Within transition-state theory on rev-vdW-DF2//r2SCAN+rVV10 (no better than guessing on published processes), the initial uptake of tetrakis(dimethylamido)hafnium after the inhibitor aniline (100 Pa; a layer with a one-molecule gap in each cell wherever it stays) on bare W(110) versus 4H-SiC(0001), with one H on each top Si atom (precursor partial pressure 10 Pa) (remark: this method missed its lab check on sticking probabilities; first steps on ideal surfaces, not a film's selectivity; this approach missed its lab check on selectivity; uptake on H-terminated SiC is rough; uptake on W(110) may be too high) is found to have a log10 of the uptake rate on W(110) over that on H-terminated SiC (150 °C) of 15.1, a log10 of the uptake rate on W(110) over that on H-terminated SiC (250 °C) of 14.0 and a log10 of the uptake rate on W(110) over that on H-terminated SiC (350 °C) of 13.2.